Calculated properties

Task: estimate the PBEsol result for RhTc [R-3m].
Answer: resistivity at 300 K of a square wire 8 nm wide 14.4 μΩ cm